crystal  space group  system  theory  remark  result
tetragonal Ru₈Os  I4/mmm  -  r²SCAN+DMFT at 600 K with a fixed double counting, paramagnetic, with an assumed rate for phonons  with mostly assumed scattering  electrical resistivity at 600 K from dynamical mean-field theory 8.00 μΩ-cm; thermopower at 600 K from DMFT 0.4 μV/K
Mn3Co3Ga2  Pmmm  -  r²SCAN+DMFT at 600 K with a fixed double counting, paramagnetic, with an assumed rate for phonons  -  electrical resistivity at 600 K from dynamical mean-field theory 124.3 μΩ-cm; paramagnetic DMFT Seebeck coefficient at 600 K 7 μV/K
bismuth ruthenate pyrochlore  -  -  r²SCAN+DMFT at 600 K, paramagnetic, with an assumed rate for phonons  -  electrical resistivity at 600 K from dynamical mean-field theory 178 μΩ-cm
HoMn6Sn6  P6/mmm  -  r²SCAN+DMFT at 600 K with a fixed double counting, paramagnetic, with an assumed rate for phonons  -  electrical resistivity at 600 K from dynamical mean-field theory 227 μΩ-cm; thermopower at 600 K from DMFT -3.2 μV/K
monoclinic NiCrTe₄  C2/m  -  r²SCAN+DMFT at 600 K with a fixed double counting, paramagnetic, with an assumed rate for phonons  with mostly assumed scattering  electrical resistivity at 600 K from dynamical mean-field theory 83 μΩ-cm; thermopower at 600 K from DMFT -1.9 μV/K
hexagonal Y₃Co₁₃B₂  P6/mmm  -  r²SCAN+DMFT at 600 K with a fixed double counting, paramagnetic, with an assumed rate for phonons  -  electrical resistivity at 600 K from dynamical mean-field theory 78 μΩ-cm
orthorhombic Mn₃Fe₃Ga₂  Pmmm  -  r²SCAN+DMFT at 600 K with a fixed double counting, paramagnetic, with an assumed rate for phonons  -  electrical resistivity at 600 K from dynamical mean-field theory 142 μΩ-cm; paramagnetic DMFT Seebeck coefficient at 600 K 0.0 μV/K
TaMn3Ni12  Im-3m  double counting: fixed, bands: r2scan, kelvin: 600  r²SCAN+DMFT at 600 K with a fixed double counting, paramagnetic, with an assumed rate for phonons  -  electrical resistivity at 600 K from dynamical mean-field theory 105 μΩ-cm
tetragonal Fe₄RhSi  P4/mmm  -  r²SCAN+DMFT at 600 K with a fixed double counting, paramagnetic, with an assumed rate for phonons  -  electrical resistivity at 600 K from dynamical mean-field theory 123 μΩ-cm; thermopower at 600 K from DMFT 7.5 μV/K
orthorhombic La₃Mn₄Sn₄  Immm  -  r²SCAN+DMFT at 600 K with a fixed double counting, paramagnetic, with an assumed rate for phonons  -  electrical resistivity at 600 K from dynamical mean-field theory 300 μΩ-cm; thermopower at 600 K from DMFT -16.3 μV/K
triclinic Fe₄Ni₃  P1̄  -  r²SCAN+DMFT at 600 K with a fixed double counting, paramagnetic, with an assumed rate for phonons  -  electrical resistivity at 600 K from dynamical mean-field theory 76 μΩ-cm; thermopower at 600 K from DMFT -0.2 μV/K
MnFe6Ga6  Immm  -  r²SCAN+DMFT at 600 K with a fixed double counting, paramagnetic, with an assumed rate for phonons  -  electrical resistivity at 600 K from dynamical mean-field theory 163 μΩ-cm; paramagnetic DMFT Seebeck coefficient at 600 K 3 μV/K
tetragonal MnCo₄Ga₅  P4/mmm  -  r²SCAN+DMFT at 600 K with a fixed double counting, paramagnetic, with an assumed rate for phonons  -  electrical resistivity at 600 K from dynamical mean-field theory 123 μΩ-cm
Mn3Co4Ga  I4/mmm  -  r²SCAN+DMFT at 600 K with a fixed double counting, paramagnetic, with an assumed rate for phonons  -  electrical resistivity at 600 K from dynamical mean-field theory 153 μΩ-cm; thermopower at 600 K from DMFT 14.4 μV/K